According to DFT-r2SCAN, orthorhombic Cd4Se2STe (space group Pmm2, #25) has an average electron effective mass of 0.10 mₑ.
At the DFT-PBE level, monoclinic Sc2InAl2N5 (space group C2/m, #12) shows an average electron effective mass of 0.54 mₑ.
At the DFT-PBE level, tetragonal HfSnSi2O8 (space group I-4m2, #119) shows an average electron effective mass of 0.41 mₑ.
According to DFT-PBE, hexagonal Sc3CuS3Se2 (space group P-62m, #189) (remark: doubtful) has an average electron effective mass of 1.66 mₑ.